| Compound | Space group | System | Functional | Remark | Result |
|---|---|---|---|---|---|
| In3Al2P5 | P4/mmm, no. 123 | - | HSE06 | doubtful: it includes the strain energy of another functional's geometry | formation energy 0.07 eV/atom |
| Y3PdIn5 | P-62m, no. 189 | +1.5% uniaxial strain along [1-100], other dimensions held | optPBE-vdW | - | density of states N(E) averaged over approximately EF ± 0.2 eV 0.352 states/eV per atom |
| MgHg2S3 | Cm | Cm order | HSE06 | - | formation energy -0.65 eV/atom |
| TiFe4In | F-43m, no. 216 | +1.6% biaxial strain in the (111) plane | r2SCAN | doubtful | mean atomic volume 14.1 A^3/atom |
| ZnSnCl6 | R-3, no. 148 | - | PBEsol | - | G_VRH 18.22 GPa; modulus of elasticity (Hill average) 45.31 GPa; elastic tensor component C11 46.08 GPa; elastic tensor component C12 11.70 GPa; elastic tensor component C13 22.53 GPa |
| CuSiO3 | Pmma | -0.8% biaxial strain in the (001) plane | mBEEF | not the ground state; doubtful | CBM effective mass 2.53 m_0 |
| Cr7Sn | Pm-3, no. 200 | on the lattice of Cr7Ge | HSE06 | - | calculated band-gap energy 0.00 eV |
| FeAlSn | I4mm, no. 107 | on the lattice of FeAlGe | r2SCAN+SOC | - | calculated band-gap energy 0.00 eV |